Crystal  Space group  Case  Functional  Remark  Result
baddeleyite-type hafnium(IV) oxide  -  fluorine–hydrogen complex (F_O–Hᵢ), charge +1, spin 1/2, on the O site with 3 Hf at a mean 2.08 Å, about C1 symmetry, nucleus: O with 4 Hf at 2.12 to 2.29 Å, 2.13 Å from the atom with the most spin  HSE06  this charge is never the stable one  isotropic ¹⁷O hyperfine coupling a -3.02 MHz; axial ¹⁷O hyperfine coupling b (A∥ = a + 2b) -7.05 MHz; net spin on the atom (in its Voronoi cell) 0.087 electrons; net p spin on the atom (in its PAW sphere) 0.021 electrons
the gas-phase dissociative ionization e⁻ + BH2(AsH3) → BH(AsH3)⁺ (rearranged) + H + 2 e⁻  -  -  CCSD(T)//ωB97X-D3(BJ)  not checked against measurements; the neutral has a lower form  thermochemical threshold energy at 0 K 10.59 eV
HfSiO₄ glass  -  reaction Si-O + H2 → Si-H + H-O of one molecule with one Si-O bond, one typical bond, r = 1.62 Å, θ(Si–O–Si) = 133°, nearest neighbors of attacked Si: 4 O, of leaving O: 2 Si  rev-vdW-DF2 on r2SCAN+rVV10 geometries  barely checked against measurements; a learned potential made the glass; probably about 0.2 eV too low, to judge by coupled cluster on molecules; the search is unsure in glasses with a metal  transition-state energy (relative to the free gas and the empty glass) 2.50 eV; activation barrier (from the molecule's lowest state beside the bond) 2.58 eV
alpha-trisilicon tetranitride  -  interstitial palladium  HSE06  a lower state may be missing; less sure for a partly filled d or f shell; a charge may not be stable; the carriers may be the host's own; the host's gap may be too narrow; this method missed its lab check  transition level above valence band (-2/-4) 5.90 eV; transition level below conduction band (-2/-4) 0.23 eV
bare TiN(100) surface  -  reaction Mo(C6H6)2 → C12H11Mo* + H* (by C-H scission, on the surface's metal atoms) at a full inhibitor layer of aniline (bound by aniline → C6H6N* + ½ H2; 4.5 per nm²), less one molecule per cell,, 1.78 nm² periodic slab model  rev-vdW-DF2//r2SCAN+rVV10  not checked against measurements; a structure isn't fully relaxed; other bonds change too  transition-state energy (relative to the separated reactants) 0.47 eV; shift of the transition-state energy by the inhibitor (inhibited less uninhibited surface, each at its best site) -0.01 eV; reaction energy (from the separated reactants to the adsorbed products) 0.38 eV
gaseous Si3Cl8  -  name: octachlorotrisilane  PBE0-D3(BJ)//ωB97X-D3(BJ)  not checked against measurements  vertical electron affinity 0.60 eV; anion vertical detachment energy 2.83 eV
a-InZnO (In:Zn = 1:3)  -  Zn atom (neighbours O at 1.92, 1.93 and 2.03 Å; nearest metal Zn at 2.59 Å; 1.8 Å from the defect) with the most spin in its sphere at an O vacancy (charge +1; the missing O was bonded to 2 In and 2 Zn; nearest metals Zn at 1.8 Å, Zn at 2.3 Å, In at 2.4 Å, In at 2.6 Å and Zn at 2.8 Å)  LAK on r2SCAN geometries  not checked against measurements; a learned potential made the glass; it may ionize in a larger cell; the isotropic part lacks core polarization; this form is never the stable one in HSE06  isotropic ⁶⁷Zn hyperfine coupling 367 MHz; principal ⁶⁷Zn hyperfine value (smallest in size) 356 MHz; principal ⁶⁷Zn hyperfine value (middle in size) 357 MHz; principal ⁶⁷Zn hyperfine value (largest in size) 388 MHz
Si  Fd-3m  Sb on Si's site at the coherent twin boundary on (111), charge +1  PBEsol on rescaled r2SCAN geometries (VASP)  not checked against measurements  segregation energy (on the site nearest the fault plane, negative if bound) -0.045 eV
gas-phase reaction YCl2(SMe) → YCl2 + SMe  -  -  a collision-limit estimate on ωB97M-V//PBE0-D3(BJ)  not checked against measurements  log10 of an upper bound on the high-pressure rate constant in s⁻¹ (200 °C) -22.2; log10 of an upper bound on the high-pressure rate constant in s⁻¹ (300 °C) -15.1; log10 of an upper bound on the high-pressure rate constant in s⁻¹ (400 °C) -10.2
Si₀.₇₅Ge₀.₂₅(001)-(2×1) with H background coverage around the reaction site  -  reaction SiH2Cl2(g) → SiH2Cl* + Cl* (dissociative adsorption) at the two atoms of one dimer (bare Si and bare Si), 2.41 nm² simulation cell  transition-state theory on HSE06-D3(BJ)//r2SCAN+rVV10 with a ωB97M-V cluster correction  r2SCAN+rVV10 missed its lab check on barriers; one random arrangement of the alloy  log10 of the rate of crossing the barrier in s⁻¹ (from the gas at 1 Torr, per free site, 400 °C) 3.7; log10 of the rate of crossing the barrier in s⁻¹ (from the gas at 1 Torr, per free site, 600 °C) 3.2; log10 of the rate of crossing the barrier in s⁻¹ (from the gas at 1 Torr, per free site, 800 °C) 2.9; log10 of the rate of crossing the barrier in s⁻¹ (from the gas at 1 Torr, per free site, 1000 °C) 2.8; log10 of the rate constant of crossing the barrier in s⁻¹ (from the adsorbed state, 400 °C) 11.0; log10 of the rate constant of crossing the barrier in s⁻¹ (from the adsorbed state, 600 °C) 11.2
hydroxylated α-Al2O3(0001), with 15.3 bridging OH per nm²  -  B atom (in BCl2; bonded to 2 Cl, and to O of the surface) of the adsorbed product of the step O-H* + BCl3 → O-BCl2* + HCl, coverage 0.73 per nm²  r2SCAN+rVV10  the product may have lower forms  shortest bond length B-Cl 1.80 Å; longest bond length B-Cl 1.81 Å; bond length B-O (to the surface) 1.30 Å; height above the adsorbate-free surface's top heavy atom 1.6 Å
Ta₃Be₂  P4/mbm, #127  relaxed using the r2SCAN functional  HSE06 + Boltzmann transport with a constant mean free path  not checked against measurements  transverse orbital magnetoresistance Δρ/ρ (averaged over three axes, with field times mean free path at 100 T nm) 0.75 %; transverse orbital magnetoresistance Δρ/ρ (averaged over three axes, with field times mean free path at 1000 T nm) 25 %; longitudinal orbital magnetoresistance Δρ/ρ (averaged over three axes, with field times mean free path at 100 T nm) 0.28 %; longitudinal orbital magnetoresistance Δρ/ρ (averaged over three axes, with field times mean free path at 1000 T nm) 7.3 %
amorphous SiO₂ surface at a coverage of 4.1 F atoms per nm²  -  Hf atom (bonded to 4 Cl, and to F of the surface) of intact adsorbed HfCl4, surface coverage 0.69 nm⁻²  HSE06 ΔSCF on r2SCAN+rVV10 geometries  its lab check passed, but had no case like this; one small patch, and a learned potential made the glass; the surface is metastable, as it has a lower form; its calibration, in a metal, may not carry over; less sure for a transition metal in a compound  core-level Hf 4f7/2 binding energy (from the vacuum level of the adsorbate-free surface, calibrated to one measured line) 23.65 eV
polar orthorhombic (Pca21) HfO₂ with Al on 12.5% of the cation sites and F on 6.25% of the anion sites  -  fully relaxed, one Hf₂₈Al₄O₆₀F₄ SQS, uniform shift-across (SA) switching path through Pbcm, O passing through the cation planes  PBEsol  the same calculation in r2SCAN+rVV10 missed its lab check; a more distorted form of the stress-free polar phase is lower; real films switch at far lower fields  intrinsic coercive field from the path's steepest slope (forward) 15.5 MV/cm; intrinsic coercive field from the path's steepest slope (backward) 14.8 MV/cm
cuprite (red copper oxide)  -  nitrogen–nitrogen complex (N_O–N_O), charge -1, D2d symmetry, atom: one of the defect's two N, with 4 Cu as neighbours  r2SCAN  a nearby empty level may soften the modes too much  single-atom (Einstein) wavenumber (stiffest axis, with all other atoms held) 645 cm-1; single-atom (Einstein) wavenumber (middle axis, with all other atoms held) 642 cm-1; single-atom (Einstein) wavenumber (softest axis, with all other atoms held) 637 cm-1
Be + Hf system (two neutral atoms in free space)  -  spin-polarized (unrestricted), lowest state found  scalar-relativistic r2SCAN  -  net number of unpaired spins (0.15 Å apart) 4; net number of unpaired spins (0.2 Å apart) 4; net number of unpaired spins (0.25 Å apart) 4; net number of unpaired spins (0.3 Å apart) 2; net number of unpaired spins (0.35 Å apart) 0.00; net number of unpaired spins (0.4 Å apart) 0.00
zinc-blende AlAs  F-43m  O on As's site next to Si on Al's site, charge +1, C3v symmetry, local vibrational mode: the 2nd highest of 5, mostly of atoms other than the defect's O and Si  HSE06 at r2SCAN's lattice  may lie within the host's longitudinal optical band  harmonic wavenumber (64-site cell, one k-point) 411 cm-1
rhodium aluminide (RhAl)  Pm-3m, #221  ruthenium dopant on a rhodium site  RPBE  not checked against measurements  formation energy relative to that of Ru's most stable site (extreme Rh-rich limit, where a native defect costs no energy) 0.00 eV; formation energy relative to that of Ru's most stable site (extreme Al-rich limit, where a native defect costs no energy) 0.00 eV; formation energy relative to that of Ru's most stable site (chemical potentials midway between their two extremes) 0.00 eV
a-InGaZnO₄ (6.9 OH/nm²)  -  reaction O-H* + SnMe4 → O-SnMe3* + CH4 (first ligand exchange), computational cell spanning 1.16 nm^2  r2SCAN+rVV10  one patch of a glass that a learned potential made  highest occupied level of the slab (after the step, with any gaseous product gone, relative to vacuum) -5.50 eV; lowest unoccupied level of the slab (after the step, with any gaseous product gone, relative to vacuum) -3.64 eV; change in the cell's outward dipole (after the step, with any gaseous product gone, from the surface before the step) 0.24 e Å
bare (10-10) facet of hexagonal wurtzite ZnO  -  Cl atom (in Cl2Hf; bonded to Hf, and to Zn of the surface; one of 2 alike) of the adsorbed product of the step HfCl3* → HfCl2* + Cl* (earlier: HfCl4 dissociates at its bond to Cl), surface coverage 0.75 nm⁻²  HSE06 ΔSCF on r2SCAN+rVV10 geometries  not checked against measurements; the product may have lower forms  core-level Cl 2p3/2 binding-energy shift (relative to Cl bonded to Hf in gaseous HfCl4) -2.05 eV
titanium monosilicide (TiSi)  Pnma, #62  freestanding 1.09 nm (010) film, number of atomic layers: 6, T: 300 K, transport axis: [100]  RPBE on rescaled r2SCAN geometries  not checked against measurements  ballistic conductance per width (Fermi level shifted by -0.2 eV) 3.91 G₀/nm; ballistic conductance per width (Fermi level shifted by -0.1 eV) 3.18 G₀/nm; ballistic conductance per width (Fermi level shifted by +0.1 eV) 3.72 G₀/nm; ballistic conductance per width (Fermi level shifted by +0.2 eV) 4.05 G₀/nm
OsSi  Pm-3m  r2SCAN structure  HSE06  -  ballistic conductance per area (across the (001) plane) 0.461 ×10¹⁵ S/m²; ballistic conductance per area (across the (110) plane) 0.484 ×10¹⁵ S/m²; ballistic conductance per area (across the (111) plane) 0.497 ×10¹⁵ S/m²
gaseous Si2Me6  -  name: hexamethyldisilane  PBE0-D3(BJ)//ωB97X-D3(BJ)  not checked against measurements  vertical ionization energy 8.44 eV; adiabatic ionization energy 7.58 eV
P42/nmc-phase Hf₀.₅Zr₀.₅O₂ whose cation sites are 6.25% Sc and whose O sites are 1.56% vacant, the vacancies compensating the dopant  -  Hf₁₅Zr₁₅Sc₂O₆₃ SQS supercell, one configuration, matched to the polar phase's (001) plane at -2% biaxial strain, own lowest-energy orientation  r2SCAN  not checked against measurements  mean optical permittivity 4.90